Computed values

[rev-vdW-DF2//r2SCAN+rVV10] H2 adsorbed at the hydroxylated (111) facet of bixbyite-structured Y2O3 bearing 3.1 bridging OH groups per nm², coverage 0.52 per nm², intact (remark: not checked against measurements): adsorption energy, defined as E(adsorbate/surface) − E(surface) − E(free adsorbate) = -0.10 eV
[rev-vdW-DF2//r2SCAN+rVV10] Si(OEt)4 adsorbed on fluorinated bixbyite In2O3(111), with 3.4 bridging F per nm², coverage 0.56 per nm², intact (remark: not checked against measurements; a bond of the surface opens): adsorption energy, defined as E(adsorbate/surface) − E(surface) − E(free adsorbate) = -1.65 eV
[r2SCAN+rVV10//rev-vdW-DF2] Mo(PF3)6 adsorbed on Mo(110) precovered with 1.7 PF3 per nm², 1.75 nm² cell (remark: the same calculation in rev-vdW-DF2 missed its lab check on clean surfaces): energy of adsorption (negative = exothermic) = -0.82 eV, weakening of adsorption relative to the clean surface (positive if weaker) = -0.16 eV
[ωB97M-V//r2SCAN+rVV10] Zr(NEtMe)4 adsorbed on hydroxylated wurtzite ZnO(0001), with 5.6 bridging OH per nm², coverage 0.69 per nm², intact (remark: not checked against measurements; partly dissociated, with a bond stretched by over 18%; the slab has an unscreened polarization field; a bond of the surface opens): adsorption energy, defined as E(adsorbate/surface) − E(surface) − E(free adsorbate) = -2.98 eV